DFT results

a-HfO2 (6.7 OH/nm²), surface Hf atom (bonded to 6 O, and to Cl of the adsorbate; 3.1 Å below the adsorbate-free surface's top heavy atom) beside the adsorbed product of the step O-H* + ZrCl4 → O-ZrCl3* + HCl, at a coverage of 0.84/nm²; r²SCAN on r²SCAN+rVV10 geometries (remark: one small patch, and a learned potential made the glass; the product may have lower forms); ground-state Bader charge of Hf: 2.65 e; Bader charge on core-ionised Hf, counting the hole's positive charge: 2.79 e